Simulation summary

- intermetallic MnFe2Al [F-43m]: SCAN (remark: not the ground state) density of states N(E) averaged over approximately EF ± 0.2 eV 0.359 states/eV per atom, mean magnitude of the group velocity on the Fermi surface 5.198 10⁵ m/s, spin polarization ratio near the Fermi energy 14.36 %, maximum site-projected spin moment 3.310 μB
- molybdenum manganese arsenide MoMnAs [P4/nmm]: DFT-LDA (remark: not the ground state) density of states N(E) averaged over approximately EF ± 0.2 eV 0.895 states/eV per atom, spin polarization ratio near the Fermi energy -1.99 %, maximum site-projected spin moment 2.482 μB, MAE (positive for easy axis) -0.139 meV/atom, uniaxial magnetocrystalline anisotropy constant Ku (positive for easy axis) -1.491 MJ/m³, orbital moment m_orb of the most strongly magnetic element 0.043 μB
- Ba2HfTaO6 [P4/mmm], -2% biaxial strain in the (110) plane: BEEF-vdW density of states N(E) averaged over approximately EF ± 0.2 eV 0.248 states/eV per atom, energy relative to the unstrained structure 13.51 meV/atom, direction-averaged in-plane stress σip (positive for tension) -7.614 GPa
- SiCAs2 [Pmn21]: DFT-LDA density of states N(E) averaged over approximately EF ± 0.2 eV 0.094 states/eV per atom
- intermetallic Mo2Al3 [I4/mmm]: GGA-PBEsol density of states N(E) averaged over approximately EF ± 0.2 eV 0.531 states/eV per atom
- intermetallic Ta4Mo3Ir [Pmmm], (001) biaxial strain, ε∥ = +2.4%, ε⊥ = 0: OFR2 density of states N(E) averaged over approximately EF ± 0.2 eV 0.586 states/eV per atom, energy relative to the unstrained structure 30.92 meV/atom, direction-averaged in-plane stress σip (positive for tension) 12.28 GPa
- beta-MnNi: v2-sregTM density of states N(E) averaged over approximately EF ± 0.2 eV 0.763 states/eV per atom, mean magnitude of the group velocity on the Fermi surface 3.118 10⁵ m/s, spin polarization ratio near the Fermi energy -62.56 %, maximum site-projected spin moment 3.528 μB
- intermetallic V3Hf4Ga [Pmmm]: GGA-PBEsol density of states N(E) averaged over approximately EF ± 0.2 eV 1.411 states/eV per atom, spin polarization ratio near the Fermi energy -20.22 %, maximum site-projected spin moment 1.490 μB, MAE (positive for easy axis) 0.253 meV/atom, uniaxial magnetocrystalline anisotropy constant Ku (positive for easy axis) 2.319 MJ/m³
- AlBGa2P3Sb [P3m1], +0.75% isotropic strain within the (0001) plane: r²SCAN density of states N(E) averaged over approximately EF ± 0.2 eV 0.121 states/eV per atom, energy relative to the unstrained structure 1.001 meV/atom, direction-averaged in-plane stress σip (positive for tension) 1.177 GPa
- intermetallic Ba2Li6In [P-3m1], under uniaxial strain of -3% in the [0001] direction: r2SCAN+D3(BJ)-ATM (remark: doubtful: the k-mesh, or the interpolation on it, may be too coarse) density of states N(E) averaged over approximately EF ± 0.2 eV 0.614 states/eV per atom
- intermetallic Ta8V [I4/mmm]: r²SCAN density of states N(E) averaged over approximately EF ± 0.2 eV 1.370 states/eV per atom
- intermetallic La3RhCd3Sn2 [P-62m]: r²SCAN density of states N(E) averaged over approximately EF ± 0.2 eV 0.453 states/eV per atom
- fcc Ir [Fm-3m]: GGA-PBEsol density of states N(E) averaged over approximately EF ± 0.2 eV 0.898 states/eV per atom, mean magnitude of the group velocity on the Fermi surface 7.996 10⁵ m/s
- intermetallic Hf6RuGa2 [P-62m], P = 8 GPa: TPSS density of states N(E) averaged over approximately EF ± 0.2 eV 0.919 states/eV per atom
- niobium germanide Nb7Ge [I4/mmm], under uniaxial strain of +3% in the [110] direction: GGA-PBEsol density of states N(E) averaged over approximately EF ± 0.2 eV 1.092 states/eV per atom, energy relative to the unstrained structure 5.648 meV/atom, axial stress under uniaxial loading (tensile positive) 3.586 GPa
- IrNiCuAl [Pmmm]: revTPSS density of states N(E) averaged over approximately EF ± 0.2 eV 0.758 states/eV per atom, mean magnitude of the group velocity on the Fermi surface 3.226 10⁵ m/s